DFT results

Calculations on Ba2PtO2H2S2 (space group C2/m) with DFT (r2SCAN) yield a shear modulus μ of 17 GPa and a Young modulus of 46 GPa.
With DFT (r2SCAN), we obtain for BiKO3 (space group P-31c) a shear modulus μ of 25 GPa and a Young modulus of 65 GPa.
With DFT (r2SCAN), we obtain for Zn2Ag2Lu3 (space group I4/mmm) a shear modulus μ of 41 GPa and a Young modulus of 104 GPa.
With r2SCAN+rVV10, we obtain for ordered WTe0.5S1.5 (space group P63/mmc) a shear modulus μ of 36 GPa and a Young modulus of 88 GPa.
With r2SCAN+rVV10, we obtain for InScNa2S4 (space group R-3m) a shear modulus μ of 38 GPa and a Young modulus of 93 GPa.
With DFT (r2SCAN), we obtain for BaNbCN (space group P4/nmm) a shear modulus μ of 41 GPa and a Young modulus of 106 GPa.
With DFT (r2SCAN), we obtain for AlZnLiTeO6 (space group Pna21) a shear modulus μ of 44 GPa and a Young modulus of 120 GPa.
With r2SCAN+rVV10, we obtain for Ca4SnSe5 (space group I4/m) a shear modulus μ of 34 GPa and a Young modulus of 84 GPa.
Calculations on pure-silica chabazite (SiO2) (space group R-3m) with DFT (r2SCAN) yield a shear modulus μ of 16 GPa and a Young modulus of 45 GPa. Measurements on SiO2 (amorphous) find a Young's modulus of 70 GPa (bulk). Measurements on SiO2 (amorphous, vitreous) find a shear modulus of 31 GPa (298 K).
Calculations on Tl2Ba5Mn5(SO4)12 (space group P1) with r2SCAN+U yield a shear modulus μ of 24 GPa and a Young modulus of 58 GPa.
Calculations on VTa2C3 (space group P-3m1) with DFT (r2SCAN) yield a shear modulus μ of 222 GPa and a Young modulus of 533 GPa.
Calculations on Ba3NaPS3Br4 (space group P63) with r2SCAN+rVV10 yield a shear modulus μ of 4 GPa and a Young modulus of 12 GPa.